Computed values

| Compound | Space group | System | Theory | Remark | top zone-centre optical mode [1/cm] |
|---|---|---|---|---|---|
| TaRb2SBr5 | I4mm | lattice parameters set to Cs2TaSBr5 values | DFT-r2SCAN | without LO-TO splitting | 474 |